Calculated properties

Calculations on the F–Y complex (F<sub>O</sub>–Y<sub>Zr</sub>) in monoclinic zirconia (charge +1, spin 1/2, on the O site with 3 Zr at a mean 2.09 Å, about C1 symmetry, nucleus: Zr with 7 O at 2.06 to 2.27 Å, 4.3 Å from the atom with the most spin) with HSE06 (remark: the isotropic part is numerically unsure by about 3 MHz; the isotropic part lacks core polarization) yield a ⁹¹Zr principal hyperfine coupling constant of smallest magnitude of -1.01 MHz, a ⁹¹Zr hyperfine interaction tensor eigenvalue of second-largest magnitude of -1.08 MHz and a largest-magnitude principal value of the ⁹¹Zr hyperfine tensor of -2.40 MHz.

With HSE06, we obtain for the Si–W complex (Si<sub>Hf</sub>–W<sub>Hf</sub>) in ordered Hf<sub>0.5</sub>Zr<sub>0.5</sub>O<sub>2</sub> in #7 (polar orthorhombic phase, Hf and Zr in alternate (001) planes, charge 0, spin 1, about C1 symmetry, nucleus: Zr with 7 O at 2.11 to 2.30 Å, 3.36 Å from the atom with the most spin) (remark: hardly checked against measurements for such a metal; the isotropic part is numerically unsure by about 3 MHz; the isotropic part lacks core polarization) a ⁹¹Zr principal hyperfine coupling constant of smallest magnitude of -4.75 MHz, a ⁹¹Zr hyperfine interaction tensor eigenvalue of second-largest magnitude of -5.52 MHz and a largest-magnitude principal value of the ⁹¹Zr hyperfine tensor of -6.64 MHz.